[DFT-PBEsol] AlW3Mo4 in P2, no. 3, +3.6% shear strain between [010] and [100]: density of electronic states g(E) within roughly 0.2 eV on either side of the Fermi level = 0.558 states/eV per atom, strain energy = 6.656 meV per atom, τ_shear = 3.867 GPa
[DFT-PBEsol] GaFe3O6 in R3, no. 146, on the lattice of InFe3O6: mean nearest-neighbour distance = 1.956 Å, avg. NN distance at the Ga site (6 neighbors) = 2.048 Å
[DFT-PBEsol] ordered GaSe0.5S0.5, freestanding sheet (remark: without LO-TO splitting): highest optical phonon frequency at Γ = 346 cm⁻¹
[DFT-PBE] Pd3Rh3SbBi5 in Cm, no. 8, +1.2% uniaxial strain along [010]: lattice parameter a = 13.51 Å, cell length b = 4.298 Å, lattice constant c = 9.202 Å, mass per unit volume = 11.20 g cm⁻³, mean nearest-neighbour distance = 2.774 Å, minimum first-shell distance around Rh = 2.728 Å
[HSE06@PBE] ordered BaSn0.5Ge0.5Se2, freestanding sheet, on the lattice of Ba2SnGeS4: calculated energy gap = 0.31 eV
[DFT-PBE] Fe2SnSi in P-6m2: density of electronic states g(E) within roughly 0.4 eV on either side of the Fermi level = 0.923 states/eV per atom, spin polarization around the Fermi energy = -53.59 %, largest atomic spin magnetic moment = 1.278 μB
[DFT-PBE] Cu3Au-type NbIr3: B_0 = 317 GPa
[DFT-PBEsol] HfGeO4 in I41/a (remark: doubtful): lattice constant c = 10.44 Å [expt.: a = 4.85, c = 10.5 Å (scheelite)]
[DFT-PBE] In3AlSb4 in Pm, +2% uniaxial strain along [100]: first-shell Al bond distance (max.) = 2.765 Å, average Poisson strain = -0.491 %
[DFT-PBE] MnFe2 in P-3m1, no. 164: density of electronic states g(E) within roughly 0.2 eV on either side of the Fermi level = 1.568 states/eV per atom, ⟨v_F⟩ = 3.054 10⁵ m/s
[EAM (force field)] Pd4Au3Ag in C2/m, no. 12: V/N = 15.8 Å^3/atom
[optB88-vdW] CdZnTe2 in Cm, -1.5% biaxial strain in the (001) plane: CBM effective mass = 0.07 m_0